tetragonal KNa2PO4 (I-42m, tetragonal) by evGW0 from r2SCAN → evGW0 direct band gap 8.66 eV